RPBE on rescaled r2SCAN geometries run on molybdenum (Mo) (Im-3m), freestanding (110) thin film (t = 4.91 nm), at 300 K, for charge transport in the [001] direction in a slab of 22 atomic planes (remark: not checked against measurements) finished: ballistic conductance per unit width at E − E_F = -0.2 eV = 74.7 G₀/nm, ballistic conductance per unit width at E − E_F = -0.1 eV = 76.0 G₀/nm, ballistic conductance per unit width at E − E_F = +0.1 eV = 80.9 G₀/nm, ballistic conductance per unit width at E − E_F = +0.2 eV = 87.9 G₀/nm
HSE06 run on monoclinic hafnia, (Ti_Hf + Zr_Hf) complex, charge -1, spin 1/2, about C1 symmetry, nucleus: Hf with 7 O at 2.07 to 2.26 Å, 3.41 Å from the atom with the most spin (remark: hardly checked against measurements for such a metal; the isotropic part lacks core polarization) finished: ¹⁷⁷Hf principal hyperfine coupling constant (smallest in magnitude) = 4.70 MHz, principal component of A(¹⁷⁷Hf) with the second-largest magnitude = 5.04 MHz, ¹⁷⁷Hf principal hyperfine coupling constant (largest in magnitude) = 5.17 MHz
r2SCAN+rVV10//rev-vdW-DF2 run on reaction Ru(CH3)Cp(CO)2* → Ru(CH3)(CO)2* + (Cp)* on Ru(0001) precovered with 7.5 NH per nm², slab cell with a surface area of 1.59 nm² (remark: the same calculation in rev-vdW-DF2 missed its lab check on clean surfaces' barriers; the layer has a lower arrangement that the search missed; DFT didn't follow the whole path; an earlier saddle may be higher; the clean surface's value is doubtful; it binds differently on the clean surface) finished: difference in gas-referenced transition-state energy between the covered and clean surfaces (covered − clean) = 1.57 eV
r2SCAN-D4//ωB97X-D3(BJ) run on the gas-phase dissociative electron attachment e⁻ + LaH(OEt)2 → LaH(OEt)⁻ + OEt (remark: not checked against measurements; a structure keeps a stray imaginary mode) finished: 0 K thermochemical limit for the reaction = 3.88 eV
r2SCAN run on rhodium metal (Rh) (Fm-3m), cleavage along a (111) plane doped with Zn at Rh sites, 4.0 Zn atoms/nm² (1 per 4 primitive surface cells), charge-neutral supercell, cleaved between atomic layers 2.19 Å apart (remark: this method missed its lab check; r2SCAN probably overstates the clean faces' magnetism) finished: change in relaxed work of separation per Zn atom (bulk-to-surface segregation energy, negative if embrittling) = -0.35 eV, relative change in relaxed work of separation with respect to the pure crystal = -5.0 %
HSE06 run on zinc-blende SiGe, Hg_Si defect, an ordered alloy, charge 0, spin 1, about C3v symmetry, nucleus: Si with 4 Ge at 2.39 to 2.41 Å, 2.39 Å from the atom with the most spin, mean of 6 alike (remark: the ground state is unsure; the isotropic part lacks core polarization) finished: ²⁹Si A-tensor principal component of least magnitude = 0.53 MHz, ²⁹Si A-tensor principal component of second-largest magnitude = 0.99 MHz, largest-magnitude principal value of the ²⁹Si hyperfine tensor = -5.37 MHz
rev-vdW-DF2 run on bare ZrN(100), ordered monolayer of the carboxylic acid C5H10O2 (R-COOH → RCOO* + ½ H2, R = butyl), 3.18 molecules per nm², 1 per cell (remark: this kind of calculation missed its lab check; such changes were mostly too negative) finished: work-function modification Δϕ due to the coating = 0.08 eV
r2SCAN run on Pt-Al compound PtAl (P2_13), freestanding (100) thin film (t = 0.73 nm), thickness: 6 atomic layers, both terminations: Al/Pt, cut 0.92 Å above the next Al/Pt layer, top-face adsorbate: O (ordered, 4.2 atoms/nm²), T: 300 K, current: in-plane <100> axis of lower conductance (remark: not checked against measurements) finished: width-normalised Sharvin conductance G_Sh/W = 2.83 G₀/nm, ballistic electrical conductance divided by cross-section area = 0.300 ×10¹⁵ S/m², ballistic conductance per unit area relative to bulk = 1.48, fraction of bulk conductivity at the same constant scattering time = 0.822, ballistic conductance normalised by that of the bare film for the same transport direction = 0.645